Calculated properties

Crystal, System, Method, Remark, Result
W on Ga's site near the interface of amorphous Al2O3 on amorphous InGaZnO4, 2.4 Å into the amorphous InGaZnO4 from interface 1, hybrid DFT (HSE06), one site in one model; one charge is only metastable; the glass itself may hold the carrier; this method missed its lab check, +3/+2 CTL referenced to the VBM of amorphous InGaZnO4 2.86 eV
an O vacancy with added NH near the interface of amorphous SiO2 on amorphous InGaZnO4, 0.8 Å into the amorphous InGaZnO4 from interface 1, hybrid DFT (HSE06), one site in one model; a metastable level; includes a wider rearrangement of the stack; this method missed its lab check, +2/+1 CTL referenced to the VBM of amorphous InGaZnO4 1.69 eV